First-principles data

## h-BN (space group P63/mmc), Na on B's site
DD-RSH-CAM results
distance from the Na atom to its nearest neighbour, N (charge -2): 2.13 Å
displacement of the Na atom from the lattice site (charge -2): 0.94 Å

## a-SiO2 (4.1 OH/nm²), S atom (bonded to O and Si of the surface) of adsorbed atomic S, θ = 0.69 nm⁻²
PBEsol ΔSCF on r²SCAN+rVV10 geometries results
remark: not checked against measurements; one small patch, and a learned potential made the glass; the surface is metastable, as it has a lower form; a bond of the surface opens
core-level S 2p3/2 binding-energy shift (relative to S bonded to 2 H in gaseous H2S): -0.41 eV

## amorphous In-Zn-O with In:Zn = 1:2, O atom (bonded to 1 In and 3 Zn; 3.40 Å from the defect) at interstitial H (charge +1; as a hydroxyl; nearest metals Zn at 2.4 Å, Zn at 2.6 Å, Zn at 2.6 Å, Zn at 2.6 Å and Zn at 2.7 Å)
LAK on r²SCAN geometries results
remark: such values missed their lab check; a learned potential made the glass; the structure isn't a minimum in HSE06
quadrupole coupling C_Q of ¹⁷O: -3.24 MHz

## Mo(NH)(OH)* → Mo(H2O)N* on the Mo/N-terminated β-Mo2N(001) surface
optB88-vdW//rev-vdW-DF2 results
remark: the same calculation in rev-vdW-DF2 missed its lab check
activation barrier from the adsorbed reactant: 2.33 eV

## amorphous InGaZnO4 generated with a cooling rate of 3 K/ps, O atom (bonded to 2 In, 1 Ga and 1 Zn; 2.78 Å from the defect) at interstitial H (charge -1; as a hydroxyl; nearest metals In at 2.3 Å, Ga at 2.5 Å, In at 2.5 Å, Ga at 2.8 Å and Zn at 3.0 Å)
HSE06 on r²SCAN geometries results
remark: such values missed their lab check; a learned potential made the glass; metals trap two of the electrons, and in HSE06 such forms are almost never as stable as charge +1
quadrupole coupling C_Q of ¹⁷O: -1.72 MHz

## diamond cubic Si, Ga_Si–Li_i center, charge 0, atom: Si with 3 Si at 2.35 to 2.38 Å, 1 Ga at 2.43 Å and 1 Li at 2.70 Å, 2.4 Å from the defect
PBEsol ΔSCF on r²SCAN geometries results
remark: such values missed their lab check; one k-point can split like atoms by about 0.3 eV; the frozen core may make Si's shifts 10 to 20% too large
core-level Si 2p binding-energy shift (relative to the perfect crystal): -0.23 eV

## untwisted double-layer WSe2 with staggered AbA BcB stacking order, ε_biaxial = +1%, registry given bottom first, anions in caps
optB86b-vdW results
remark: not checked against measurements
valence band maximum relative to the vacuum above: -5.160 eV
conduction band minimum relative to the vacuum above: -3.856 eV

## second transition state in the aqueous cleavage of the Si-N bond of SiF3-NHSiH3 (a cluster model of silicon nitride) by acid hydrolysis with H3O⁺, 3 further explicit waters, etchant at 1 mol/L, associative path; at this point: 2 H transfers
ωB97M-V/SMD//B3LYP-D4 results
Si-N Wiberg bond order (bond to the leaving group): 0.65
intrinsic atomic orbital charge on the central Si: 2.02 e
intrinsic atomic orbital charge on the leaving N: -1.09 e

## In-Ga-Zn oxide (amorphous, 5:1:3 metal atomic ratio), O atom (bonded to 2 In and 2 Zn; 3.77 Å from the defect) at interstitial H (charge -1; as H on metal; nearest metals Zn at 1.7 Å, In at 2.0 Å, In at 3.0 Å, Zn at 3.1 Å and In at 3.5 Å)
r2SCAN meta-GGA results
remark: not checked against measurements; a learned potential made the glass; usually not the lowest form at this charge; without the cell's charged background, about 0.2 eV higher per unit of positive charge; with the core hole its sign may differ
initial-state O 1s binding-energy shift (relative to its element's mean in the defect-free film): -0.31 eV
initial-state O 1s binding-energy shift (relative to the same atom without the defect): -0.13 eV

## amorphous Si2N2O network, reaction Si-N + H2O → Si-OH + H-N of one molecule with one Si-N bond, one site chosen for a low-lying product: 1.87 Å bond, attacked Si with 1 O and 3 N neighbors, leaving N with 3 Si neighbors, angles to the bond 89° and 153°
PBE0-D3(BJ) on r²SCAN+rVV10 geometries results
remark: barely checked against measurements; a learned potential made the glass; probably about 0.2 eV too low, to judge by coupled cluster on molecules; the highest of 2 saddles; a higher saddle may lie on the way
transition-state energy (relative to the free gas and the empty glass): 0.70 eV
activation barrier (from the molecule's lowest state beside the bond): 1.13 eV

## isolated system of one neutral manganese atom and one neutral rubidium atom, minimum-energy electronic state among those found
scalar-relativistic r²SCAN results
energy of the next electron configuration found above the lowest (0.35 Å apart): 0.07 eV
energy of the next electron configuration found above the lowest (0.4 Å apart): 0.28 eV
energy of the next electron configuration found above the lowest (0.45 Å apart): 0.80 eV
energy of the next electron configuration found above the lowest (0.5 Å apart): 0.50 eV
energy of the next electron configuration found above the lowest (1 Å apart): 0.18 eV
energy of the next electron configuration found above the lowest (1.1 Å apart): 0.05 eV

## polar Pca2₁ phase of Hf0.5Zr0.5O2 with 9.38 cat.% Mg and compensating vacancies on 4.69% of O sites, fully relaxed Zr15Hf14Mg3O61 supercell, one special quasi-random structure
DFT (PBEsol) results
remark: not checked against measurements
lattice constant a: 5.194 Å
lattice constant b: 5.039 Å
lattice constant c: 5.064 Å

## amorphous Si3N4 with 4.3 NH2 and 4.3 NH per nm², reaction N-H* + Ru(EtCp)2 → N-Ru(EtCp)* + EtCpH (Ru(EtCp)2 = bis(ethylcyclopentadienyl)ruthenium) at a full inhibitor layer of acetic acid (bound by AcOH + NH2* → C2H3O2* + NH3; 4.3 per nm²), 1.16 nm² cell
r²SCAN+rVV10 results
remark: a spectator ligand has slipped on or left its metal; one patch of a glass that a learned potential made; the slab has a lower form
Bader charge of the reacting N atom at the transition state: -1.96 e
Bader charge of the reacting H atom at the transition state: 0.14 e
Bader charge of the reacting Ru atom at the transition state: 0.79 e
Bader charge of the reacting C atom at the transition state: -0.13 e

## atomic Cl adsorbed on Si-terminated C54-TiSi2(111) precovered with 8.8 Br per nm², in-plane cell area 1.36 nm²
r²SCAN+rVV10//rev-vdW-DF2 results
remark: the same calculation in rev-vdW-DF2 missed its lab check on clean surfaces; the surface itself rearranges; an adsorbed state may be short-lived; the layer has a lower arrangement that the search missed; the search may have missed a lower arrangement of the layer; may include a further rebuilding of the surface; the layer is metastable
adsorption energy (negative if bound): -2.89 eV
change in adsorption energy from the clean surface (positive if weaker): 0.43 eV

## monoclinic tungsten oxide (WO3) (space group P21/c, monoclinic), P_i
r²SCAN with HSE06 band edges results
remark: a lower state may be missing; a further charge may be stable
lowest stable charge: 2 e

## B-doped layered hexagonal AlN (16.7% of cation sites, layers held flat), in-plane lattice fixed to that of wurtzite (0001) at 0% biaxial strain, one Al40B8N48 special quasirandom structure
DFT (PBEsol) results
remark: not checked against measurements
energy relative to the wurtzite film: 351.7 meV per formula unit

## polar orthorhombic (Pca21) HfO2 with Ce on 6.25% of the cation sites, (111) film at +2% biaxial strain, one quasi-random Hf30Ce2O64 cell, uniform polarization reversal with the polar and spacer layers swapping roles
r2SCAN meta-GGA results
remark: the same calculation in r2SCAN+rVV10 missed its lab check; another path to the same state is lower; real films switch at far lower fields
intrinsic coercive field from the path's steepest slope (forward): 9.8 MV/cm
intrinsic coercive field from the path's steepest slope (backward): 9.8 MV/cm

## lanthanum and fluorine co-doped monoclinic HfO2 (P21/c) with cation-site and anion-site dopant fractions of 6.25% and 3.12% respectively, fully relaxed Hf30La2O62F2 supercell, one special quasi-random structure
r2SCAN meta-GGA results
mean static permittivity (at fixed strain): 18.7
lowest principal static permittivity (at fixed strain): 15.6
middle principal static permittivity (at fixed strain): 19.2
highest principal static permittivity (at fixed strain): 21.2

## surface reaction CH3C(N)NCO_ads → CH3CN_ads + NCO_ads over Cu(111)
harmonic transition-state theory on RPBE//rev-vdW-DF2 results
log10 of the forward rate constant in s⁻¹ (200 °C): 7.1
log10 of the forward rate constant in s⁻¹ (300 °C): 8.2
log10 of the forward rate constant in s⁻¹ (400 °C): 9.0
log10 of the backward rate constant in s⁻¹ (300 °C, per site at unit coverages): 4.2

## In-Ga-Zn oxide (amorphous, 1:2:1 metal atomic ratio), O atom (bonded to 2 In and 1 Ga; 2.54 Å from the defect) at an O vacancy holding one H (charge -1; as H on metal; the missing O was bonded to 3 Ga; nearest metals Ga at 1.4 Å, Zn at 2.0 Å, Ga at 2.3 Å, Zn at 3.0 Å and Ga at 3.2 Å)
r2SCAN meta-GGA results
remark: such values missed their lab check; a learned potential made the glass; metals trap two of the electrons, and in HSE06 such forms are almost never as stable as charge +1
quadrupole coupling C_Q of ¹⁷O: 5.37 MHz
field-gradient asymmetry η: 0.56

## H-terminated Ge(110) (one H per surface Ge atom), etch step (*Ge)(*GeH)2GeH + HF(g) + H2O(g) → (*Ge)(*GeH)2GeF + H2(g) + H2O(g) (HF replacing H, with H2O as the proton's relay), simulation cell of 1.36 nm²
HSE06-D3(BJ)//r²SCAN+rVV10 with a ωB97M-V cluster correction results
remark: not checked against measurements
co-adsorption energy of both molecules before reaction (negative if bound): -0.62 eV
reaction energy (from the separated reactants to the separated products): -0.32 eV
reaction energy (from the separated reactants to the adsorbed products, before desorption): -0.66 eV
desorption energy of both gaseous products: 0.34 eV

## gas-phase dissociation SnMe2F2 → SnMe2F + F
PBE0-D3(BJ)//ωB97X-D3(BJ) results
remark: not checked against measurements
bond dissociation energy at 0 K: 5.04 eV

## orthorhombic rhodium silicide (RhSi) (space group Pnma, orthorhombic), Si_i, non-split, open-site interstitial, lowest E_f of those found
r²SCAN + dilute-defect thermodynamics with r²SCAN vibrations results
remark: not checked against measurements
log10 of the equilibrium concentration per lattice site at 400 °C (stoichiometric crystal): -20.1
log10 of the equilibrium concentration per lattice site at 400 °C (0.2 at.% excess Rh): -29.9
log10 of the equilibrium concentration per lattice site at 400 °C (0.2 at.% excess Si): -11.2

## monoclinic HfO2, V_O, ground-state configuration in each charge state
r2SCAN meta-GGA results
remark: not checked against measurements
lowest principal value of the elastic dipole (positive if it expands the crystal) (charge 0): -2.7 eV
middle principal value of the elastic dipole (positive if it expands the crystal) (charge 0): -1.3 eV
highest principal value of the elastic dipole (positive if it expands the crystal) (charge 0): -1.1 eV